DFT results

Calculations on AuBr (gold bromide) [Fm-3m, No. 225] with DFT (PBEsol) yield a density of states within about 0.2 eV of the Fermi level of 0.438 states/eV per atom and a mean Fermi velocity of 5.090 10⁵ m/s. Calculations on GaAlCO [P3m1, No. 156] with RPBE (remark: doubtful: the average over energy may be far from the value at the Fermi level itself, and can even change the other way) yield a density of states within about 0.2 eV of the Fermi level of 0.122 states/eV per atom. Calculations on intermetallic Ag₃Cd₃Sn₂ [Pmm2, No. 25] (under +1.5% shear between [001] and [100]) with DFT (PBEsol) yield a density of states within about 0.2 eV of the Fermi level of 0.320 states/eV per atom, an energy relative to the unstrained cell of 0.206 meV/atom and a shear stress of 0.231 GPa. With rev-vdW-DF2, we obtain for GeTa₄C₄Sn [P3m1, No. 156] (under +1.12% shear between [11-20] and [1-100]) a density of states within about 0.2 eV of the Fermi level of 0.300 states/eV per atom.